{"formula": "Ge1 S2 Se2 Sn1", "sg": "C2/m, no. 12", "case": "free-standing 2D crystal, layer count 1", "xc": "PBEsol+D3(BJ)", "ionisation energy [eV]": 5.71}
{"formula": "beta-Ge3N4", "sg": "P63/m", "case": "(0001) surface, 4.6 Å film", "xc": "DFT (r2SCAN)", "ionisation energy [eV]": 6.31}
{"formula": "Ge3 Si2 Sn1", "sg": "Pmn2_1, no. 31", "case": "(100) surface plane, hydrogen-terminated film, 8.2 Å thick", "xc": "HSE06@PBE", "ionisation energy [eV]": 4.97}
{"formula": "Li1 Na3 S4", "sg": "P-6m2, no. 187", "case": "(11-20) surface plane, slab thickness = 10.8 Å", "xc": "DFT (LDA)", "ionisation energy [eV]": 4.22}
{"formula": "orthorhombic LiGaS2", "case": "(010) surface plane, slab thickness = 15.8 Å", "xc": "optB88-vdW", "ionisation energy [eV]": 6.59}
{"formula": "InGaAlP3", "sg": "Imm2", "case": "(010) surface, 7.9 Å film", "xc": "BLYP+D3", "ionisation energy [eV]": 4.94}
{"formula": "In1 K1 Te2", "sg": "I4/mcm, no. 140", "case": "(101) surface plane, slab thickness = 8.5 Å", "xc": "HSE06@PBE", "ionisation energy [eV]": 5.23}
{"formula": "Na1 O3 Ta1", "sg": "Cmcm, no. 63", "case": "(100) surface plane, slab thickness = 10.8 Å", "xc": "DFT (PBE)", "ionisation energy [eV]": 7.02}
{"formula": "B1 N1", "sg": "P-6m2, no. 187", "case": "free-standing 2D crystal, 3-layer slab", "xc": "DFT (r2SCAN)", "ionisation energy [eV]": 6.02}
{"formula": "tetragonal ZrO2", "case": "(100) surface plane, slab thickness = 7.1 Å", "xc": "HSE06@PBE", "ionisation energy [eV]": 6.89}
{"formula": "NaInSe2", "sg": "R-3m", "case": "(11-20) surface, 6.0 Å film", "xc": "vdW-DF", "ionisation energy [eV]": 4.62}
{"formula": "ilmenite-type LiTaO3", "sg": "R-3, no. 148", "case": "(0001) surface plane, slab thickness = 19.3 Å", "xc": "DFT (PBE)", "ionisation energy [eV]": 6.75}
{"formula": "4H-Ge", "sg": "P6_3/mmc, no. 194", "case": "(10-10) surface plane, hydrogen-terminated film, 6.9 Å thick", "xc": "DFT (LDA)", "ionisation energy [eV]": 4.46}
{"formula": "CaGaGeH", "sg": "P3m1", "case": "(11-20) surface, 4.2 Å film", "xc": "LAK", "ionisation energy [eV]": 4.15}
{"formula": "Ge1 Pb1 S1 Se1", "sg": "Pmn2_1, no. 31", "case": "(100) surface plane, slab thickness = 8.0 Å", "xc": "MS2", "ionisation energy [eV]": 4.78}
{"formula": "Al4 Ga2 S3 Se3", "case": "free-standing 2D crystal", "xc": "DFT (PBE)", "ionisation energy [eV]": 5.96}
{"formula": "Bi1 Sb1 Se3", "case": "substitutional As impurity at the Bi site in a sheet, sublattice concentration 1/7", "xc": "HSE06@PBE", "ionisation energy [eV]": 5.90}
{"formula": "Sn3ZnO4", "sg": "Pmm2", "case": "sheet, 2 layers", "xc": "PBE0@PBE", "remark": "doubtful", "ionisation energy [eV]": 4.79}
{"formula": "In1 O3 Sc1", "sg": "R3c, no. 161", "case": "(11-20) surface plane, slab thickness = 10.9 Å", "xc": "DFT (PBE)", "ionisation energy [eV]": 6.56}
{"formula": "Cl6 Pb1 Ti1", "sg": "R3, no. 146", "case": "free-standing 2D crystal, 2-layer slab", "xc": "rev-vdW-DF2", "remark": "doubtful: the cells may differ in a second way, such as a distortion that only some of them made, so their differences needn't come from the stated change", "ionisation energy [eV]": 7.86}
{"formula": "O6 Pb2 Sn1 Ti1", "sg": "I4/m, no. 87", "case": "(100) surface plane, slab thickness = 5.7 Å", "xc": "DFT (PBE)", "ionisation energy [eV]": 4.49}
{"formula": "Pt1 S4 Sn1", "sg": "P2/m, no. 10", "case": "free-standing 2D crystal, layer count 1", "xc": "PBE+D3(BJ)", "ionisation energy [eV]": 6.06}
{"formula": "Ga4AlPAs4", "sg": "Imm2", "case": "(100) surface, 8.0 Å film", "xc": "PBEsol+D3", "ionisation energy [eV]": 5.08}
{"formula": "chalcopyrite CuGaSe2", "case": "(110) surface plane, slab thickness = 6.0 Å", "xc": "DFT (LDA)", "ionisation energy [eV]": 5.59}